Computed values

DFT (r2SCAN) gives LaRh2P2 (space group Cmme) a unit-cell edge length a of 5.937 angstrom, a b-axis length of 5.944 angstrom and a lattice constant c of 9.611 angstrom. DFT (PBEsol) predicts that Co2Pt (space group I4/mmm) has a magnetic moment per atom of 1.24 Bohr magnetons per atom. r2SCAN+rVV10 predicts that CsNaPbF6 (space group P312) (remark: doubtful: it includes the strain energy of another functional's geometry) has an E_f of -2.61 eV/atom. DFT (r2SCAN) gives a neutral Te vacancy (site 3 of 3) in Pb7SeTe6 (space group I4/mmm) (28-atom cell, from the pure elements) a formation energy E_f of 1.91 eV. hybrid DFT (HSE06) gives a Sc_Ta center in Ti2TaRu4Al (space group R3m) (1 in 4) a density of states within about 0.4 eV of the Fermi energy of 0.270 states/eV per atom. optPBE-vdW gives a V_F^0 center (site 2 of 3) in AgRhF5 (space group C2/c) (28-atom cell, from the pure elements) (remark: doubtful: it includes the strain energy of another functional's geometry) a formation energy E_f of 2.59 eV. r2SCAN+SOC predicts that the (010) facet of La4RuIr (space group Cmmm) (14.2 Å film) has a calculated electronic band gap of 0.00 eV. In experiments on bulk Cu2HgGeS4 (high-temperature orthorhombic, Pmn21), the band gap is 1.6 eV. HSE12 gives the (100) facet of stannite Cu2HgGeS4 (space group I-42m) (5.5 Å film) a calculated electronic band gap of 2.03 eV.